Simulation summary

Q: What does PET-MAD (a learned potential, unrelaxed) give for Ga for Si in plane 5 (site 1, with 4 Si as neighbours) at a contact of amorphous Ti0.50Si0.50 on Si, sample 3?
A: The E_seg (bulk → site) is -0.104 eV.

Q: What does r²SCAN give for a Σ3(112) grain boundary in Rh with S at interstitial site 1 and Cl at interstitial site 3?
A: The E_seg per defect is -1.34 eV, the grain boundary excess energy is -1.47 J/m^2, the volume expansion per unit boundary area is 2.70 angstrom and the resistance-area product is 1.127 fΩ m².